{"formula": "hydroxylated anatase TiO₂(001) at a terminal OH coverage of 4.7 nm⁻²", "case": "Ti atom (in Cl3Ti; bonded to 3 Cl, and to 2 O of the surface) of the adsorbed product of the step O-H* + TiCl4 → O-TiCl3* + HCl, coverage 0.78 × 10¹⁴ cm⁻²", "xc": "r2SCAN on r2SCAN+rVV10 geometries", "remark": "the real surface's full reconstruction is left out; the product may have lower forms; less sure, as electrons probably drifted into a level that the hole pulls down", "Ti Bader charge (core-hole state, incl. hole charge) [e]": 1.89, "gain in QTAIM electron population of the adsorbate due to the core hole (exaggerates the charge transfer)": 0.52}